Simulation summary

[transition-state theory on HSE06-D3(BJ)//r²SCAN+rVV10] aminated m-HfO₂(001) with 3.8 bridging NH₂/nm² and 3.8 bridging OH/nm², reaction [C6H6N]* + MoO2Cl2 → Cl* + [C6H6N]MoO2Cl at a full inhibitor layer of aniline (bound by aniline + NH2* → C6H6N* + NH3; 3.8 per nm²), 10 Pa gas pressure, 1.06 nm² cell (remark: not checked against measurements; an unconfirmed saddle; the slab has a lower form; with estimated vibrations): k_B T² d ln k/dT for the reaction from the adsorbed state at 400 °C = 1.22 eV, log10 of the first-order rate constant for reaction of the adsorbed species, in s⁻¹, at 400 °C = 2.7, log10(k_−1/s⁻¹) for the reverse step at 400 °C = 5.8, log10 of the reactive sticking coefficient at 400 °C = -9.4
[transition-state theory on optB88-vdW//r²SCAN+rVV10] amorphous SiO2 with 4.1 OH per nm², reaction C10H23Si* + H2 → C10H24Si + H* at a full inhibitor layer of (dimethylamino)dimethyl(octyl)silane (bound by SiMe2(nOct)(NMe2) + H* → SiC10H23* + C2H7N; 2.8 per nm²), 1.45 nm² cell, gas at 10 Pa (remark: r2SCAN+rVV10 missed its lab check on layers' densities and losses; crowded by its periodic images; one patch of a glass that a learned potential made; the reference surface relaxed to a lower form; the slab has a lower form): k_B T² d ln k/dT for the reaction from the adsorbed state at 250 °C = 2.42 eV, log10 of the first-order rate constant for reaction of the adsorbed species, in s⁻¹, at 250 °C = -12.4, log10(k_−1/s⁻¹) for the reverse step at 250 °C = -1.6, log10 of the reactive sticking coefficient at 250 °C = -26.2
[transition-state theory on optB88-vdW//r²SCAN+rVV10] clean Cu(111), reaction Ru(tmm)(CO)3 → Ru(tmm)(CO)2* + CO* (Ru(tmm)(CO)3 = tricarbonyl(trimethylenemethane)ruthenium) at a full inhibitor layer of 1-hexene (bound by BuCHCH2 → C6H11* + ½ H2; 2.7 per nm²), 10 Pa gas pressure, 1.48 nm² cell (remark: not checked against measurements; from a constrained structure, not a true saddle; the inhibitors move aside, over an unknown barrier; the top may be a constrained point on the way into the layer; with estimated vibrations): k_B T² d ln k/dT for the reaction from the adsorbed state at 250 °C = 1.16 eV, log10 of the first-order rate constant for reaction of the adsorbed species, in s⁻¹, at 250 °C = 0.9, log10(k_−1/s⁻¹) for the reverse step at 250 °C = 7.0, log10 of the forward turnover frequency in s⁻¹ at 250 °C, neglecting the reverse reaction = -4.8
[transition-state theory on r²SCAN+rVV10] bare TiN(100), reaction Ru(EtCp)2 → C14H17Ru* + H* (by C-H scission, on the surface's metal atoms; Ru(EtCp)2 = bis(ethylcyclopentadienyl)ruthenium) at a full inhibitor layer of (dimethylamino)dimethyl(octyl)silane (bound by SiMe2(nOct)(NMe2) → SiC12H28N* + ½ H2; 1.1 per nm²), 1.78 nm² cell, gas at 10 Pa (remark: not checked against measurements; its electronic state is in doubt; with estimated vibrations): k_B T² d ln k/dT for the reaction from the adsorbed state at 250 °C = 1.60 eV, log₁₀ of the Arrhenius prefactor for the surface reaction starting from the adsorbed state, in s⁻¹, at 250 °C = 13.5, log10 of the first-order rate constant for reaction of the adsorbed species, in s⁻¹, at 250 °C = -2.0
[transition-state theory on optB88-vdW//r²SCAN+rVV10] clean W(110), reaction Ru(tmm)(CO)3 → C7H5O3Ru* + H* (by C-H scission; Ru(tmm)(CO)3 = tricarbonyl(trimethylenemethane)ruthenium) at a full inhibitor layer of pyridine (bound by pyridine → C5H4N* + ½ H2; 4.7 per nm²), less one molecule per cell,, 10 Pa gas pressure, 1.48 nm² cell (remark: not checked against measurements; the inhibitors move aside, over an unknown barrier; the top may be a constrained point on the way into the layer; with estimated vibrations): k_B T² d ln k/dT for the reaction from the adsorbed state at 250 °C = 0.47 eV, log10 of the first-order rate constant for reaction of the adsorbed species, in s⁻¹, at 250 °C = 5.8, log10(k_−1/s⁻¹) for the reverse step at 250 °C = 4.9, log10 of the reactive sticking coefficient at 250 °C = -5.6